Simulation summary

orthorhombic P2S6Ti (space group Fdd2)
functional: DFT-r2SCAN
longitudinal piezoelectric e constant maximised over direction: 0.19 C m⁻²
absolute value of the hydrostatic piezoelectric charge coefficient: 7.7 pC/N
highest thickness coupling coefficient k_t²: 0.6 %
max. e31,f (clamped film): 0.09 C m⁻²
highest figure of merit for piezoelectric energy harvesting: 0.2 GPa

tetragonal Be2P4SiSn (space group I-4)
functional: DFT-r2SCAN
longitudinal piezoelectric e constant maximised over direction: 0.10 C m⁻²
largest longitudinal piezoelectric charge coefficient: 0.7 pC/N
maximum shear piezoelectric charge constant: 1.2 pC/N
absolute value of the hydrostatic piezoelectric charge coefficient: 0.0 pC/N
effective g33 along the optimum direction: 6.8 mV m/N
highest thickness coupling coefficient k_t²: 0.1 %

monoclinic Bi2GeO5 (space group Cm)
functional: DFT-r2SCAN
longitudinal piezoelectric e constant maximised over direction: 1.56 C m⁻²
largest longitudinal piezoelectric charge coefficient: 76.8 pC/N
maximum shear piezoelectric charge constant: 185 pC/N
absolute value of the hydrostatic piezoelectric charge coefficient: 23.9 pC/N
effective g33 along the optimum direction: 409 mV m/N
highest thickness coupling coefficient k_t²: 29.1 %

orthorhombic AsBa2MgSb (space group Cmc2_1)
functional: r2SCAN+rVV10 and r2SCAN
longitudinal piezoelectric e constant maximised over direction: 0.73 C m⁻²
largest longitudinal piezoelectric charge coefficient: 42.0 pC/N
maximum shear piezoelectric charge constant: 56.8 pC/N
absolute value of the hydrostatic piezoelectric charge coefficient: 10.4 pC/N
effective g33 along the optimum direction: 229 mV m/N
highest thickness coupling coefficient k_t²: 9.2 %

CrNb3(PO4)6 (space group R3)
functional: r2SCAN+U and HSE06
longitudinal piezoelectric e constant maximised over direction: 0.17 C m⁻²
largest longitudinal piezoelectric charge coefficient: 1.6 pC/N
maximum shear piezoelectric charge constant: 2.8 pC/N
absolute value of the hydrostatic piezoelectric charge coefficient: 0.2 pC/N
effective g33 along the optimum direction: 18.0 mV m/N
highest thickness coupling coefficient k_t²: 0.2 %

rhombohedral Cd4ZnS5 (cadmium zinc sulfide) (space group R3m)
functional: DFT-r2SCAN
longitudinal piezoelectric e constant maximised over direction: 0.29 C m⁻²
largest longitudinal piezoelectric charge coefficient: 5.4 pC/N
maximum shear piezoelectric charge constant: 9.7 pC/N
absolute value of the hydrostatic piezoelectric charge coefficient: 0.5 pC/N
effective g33 along the optimum direction: 63.6 mV m/N
highest thickness coupling coefficient k_t²: 1.0 %

La3AlVSe7 (space group P63)
functional: r2SCAN+rVV10 and HSE06
longitudinal piezoelectric e constant maximised over direction: 1.19 C m⁻²
largest longitudinal piezoelectric charge coefficient: 52.3 pC/N
maximum shear piezoelectric charge constant: 58.5 pC/N
absolute value of the hydrostatic piezoelectric charge coefficient: 7.0 pC/N
effective g33 along the optimum direction: 247 mV m/N
highest thickness coupling coefficient k_t²: 13.9 %

chalcopyrite AgGaSe2 (space group I-42d)
functional: r2SCAN+rVV10 and r2SCAN
longitudinal piezoelectric e constant maximised over direction: 0.29 C m⁻²
absolute value of the hydrostatic piezoelectric charge coefficient: 0.0 pC/N
highest thickness coupling coefficient k_t²: 1.0 %
max. e31,f (clamped film): 0.43 C m⁻²

metanatrolite (Al2Na2O10Si3) (space group C2)
functional: DFT-r2SCAN
longitudinal piezoelectric e constant maximised over direction: 0.25 C m⁻²
largest longitudinal piezoelectric charge coefficient: 4.9 pC/N
maximum shear piezoelectric charge constant: 10.8 pC/N
absolute value of the hydrostatic piezoelectric charge coefficient: 1.2 pC/N
effective g33 along the optimum direction: 68.4 mV m/N
highest thickness coupling coefficient k_t²: 1.1 %

monoclinic AgP3Se6 (space group C2)
functional: r2SCAN+rVV10 and r2SCAN
longitudinal piezoelectric e constant maximised over direction: 2.28 C m⁻²
largest longitudinal piezoelectric charge coefficient: 79.5 pC/N
maximum shear piezoelectric charge constant: 130 pC/N
absolute value of the hydrostatic piezoelectric charge coefficient: 41.5 pC/N
effective g33 along the optimum direction: 170 mV m/N
highest thickness coupling coefficient k_t²: 31.5 %

monoclinic In4N12P6S (space group Cm)
functional: DFT-r2SCAN
longitudinal piezoelectric e constant maximised over direction: 1.67 C m⁻²
largest longitudinal piezoelectric charge coefficient: 14.7 pC/N
maximum shear piezoelectric charge constant: 13.5 pC/N
absolute value of the hydrostatic piezoelectric charge coefficient: 17.1 pC/N
effective g33 along the optimum direction: 96.7 mV m/N
highest thickness coupling coefficient k_t²: 16.6 %

β-AsLiSe2
functional: DFT-r2SCAN
longitudinal piezoelectric e constant maximised over direction: 0.40 C m⁻²
largest longitudinal piezoelectric charge coefficient: 13.4 pC/N
maximum shear piezoelectric charge constant: 23.6 pC/N
absolute value of the hydrostatic piezoelectric charge coefficient: 6.8 pC/N
effective g33 along the optimum direction: 97.5 mV m/N
highest thickness coupling coefficient k_t²: 3.0 %